First-principles data

* La2ZrO5 (C2/c, no. 15): HSE06 net spin moment 0.0 μB/atom
* ZnAlSbTe (P3m1, no. 156): HSE06+D3 computed Eg (direct) 1.57 eV, computed energy gap including spin-orbit interaction 1.32 eV, calculated density 5.09 g/cm³, ΔE vs. competing phases 15 meV/atom
* FeCo4Al3 (Im-3m): revTPSS E_f -0.5 eV atom⁻¹
* (0 1 1) HfZrN surface (Pmn21, no. 31): r²SCAN (remark: on the Zr side of (011), next to Zr) kinetic barrier to dissociation of surface-bound H2O with the r2SCAN meta-GGA 0.04 eV, r2SCAN TS energy for H2O dissociation relative to the gas-phase molecule and clean surface -1.116 eV